According to r2SCAN-D4//ωB97X-D3(BJ), gaseous SnCl3(OSiH3) (name: trichloro(siloxo)tin) (remark: not checked against measurements) has a vertical ionization potential of 10.63 eV, an EA_v of 1.18 eV, an EA_ad of 2.56 eV and a VDE of the anion of 3.74 eV.
At the PBE0-D3(BJ)//ωB97X-D3(BJ) level, gaseous HfCpH2 (name: (cyclopentadienyl)dihydridohafnium) (remark: not checked against measurements) shows a vertical ionization potential of 6.67 eV, an adiabatic IE of 6.30 eV and an EA_v of 0.24 eV.
According to PBE0-D3(BJ)//ωB97X-D3(BJ), gaseous BO2 (name: boron dioxide) (remark: not checked against measurements) has a vertical ionization potential of 13.01 eV, an adiabatic IE of 12.98 eV, an EA_v of 4.24 eV and a VDE of the anion of 4.24 eV.
According to PBE0-D3(BJ)//ωB97X-D3(BJ), gaseous GeMe3(vinyl) (name: trimethyl(vinyl)germane) (remark: not checked against measurements) has a vertical ionization potential of 9.27 eV and an adiabatic IE of 8.76 eV.
According to ωB97M-V//ωB97X-D3(BJ), gaseous BH2(tBu) (name: (tert-butyl)borane) has a vertical ionization potential of 10.34 eV.
At the PBE0-D3(BJ)//ωB97X-D3(BJ) level, gaseous GeEt2 (name: diethylgermanium) (remark: not checked against measurements) shows a vertical ionization potential of 7.86 eV, an adiabatic IE of 7.43 eV, an EA_v of 0.56 eV, an EA_ad of 0.67 eV and a VDE of the anion of 0.70 eV.
According to ωB97M-V//ωB97X-D3(BJ), gaseous Sn(iPr) (name: isopropyltin) (remark: not checked against measurements) has a vertical ionization potential of 6.61 eV, an adiabatic IE of 6.54 eV, an EA_v of 0.85 eV, an EA_ad of 0.96 eV and a VDE of the anion of 0.96 eV.
According to B2GP-PLYP-D3(BJ)//ωB97X-D3(BJ), gaseous Ir(MeCp)(C2H4) (name: (ethylene)(methylcyclopentadienyl)iridium) (remark: not checked against measurements) has a vertical ionization potential of 7.04 eV, an adiabatic IE of 6.72 eV, an EA_v of 0.51 eV, an EA_ad of 0.77 eV and a VDE of the anion of 1.04 eV.
At the B2GP-PLYP-D3(BJ)//ωB97X-D3(BJ) level, gaseous SeOCl2 (name: dichlorooxoselenium) (remark: not checked against measurements) shows a vertical ionization potential of 11.26 eV, an adiabatic IE of 10.97 eV, an EA_v of 0.87 eV and a VDE of the anion of 4.23 eV.
At the r2SCAN-D4//ωB97X-D3(BJ) level, gaseous CrS (name: chromium monosulfide) (remark: not checked against measurements) shows a vertical ionization potential of 7.74 eV, an adiabatic IE of 7.73 eV, an EA_v of 1.73 eV, an EA_ad of 1.73 eV and a VDE of the anion of 1.75 eV.
According to B2GP-PLYP-D3(BJ)//ωB97X-D3(BJ), gaseous Te(NH2)(NEtMe) (name: amido(ethylmethylamido)tellurium) (remark: not checked against measurements) has a vertical ionization potential of 7.91 eV, an EA_ad of 0.33 eV and a VDE of the anion of 1.50 eV.
At the ωB97M-V//ωB97X-D3(BJ) level, gaseous InH3(NCMe) (name: (acetonitrile)trihydridoindium) (remark: not checked against measurements) shows a vertical ionization potential of 9.44 eV, an adiabatic IP (cation fragments into a weakly bound complex) of 8.45 eV, an adiabatic electron affinity (optimised anion fragmented but still loosely held together) of 0.44 eV and a vertical photodetachment energy of the anion (loosely associated fragments) of 1.59 eV.